Calculated properties

When Mg4Zn2As2Te3(10-11) surface (space group R-3m) is calculated with r2SCAN+rVV10, the E_surf is 0.65 J m⁻². When LuMg2SbO6(10-14) surface (space group R-3) is calculated with r2SCAN, the E_surf is 1.55 J m⁻². We ran r2SCAN+rVV10 on Li4Ba2SrBi4(001) surface (space group Immm) and found that its E_surf is 0.68 J m⁻². We ran r2SCAN on Y3PdCu(2-1-16) surface (space group R3) and found that its E_surf is 1.10 J m⁻².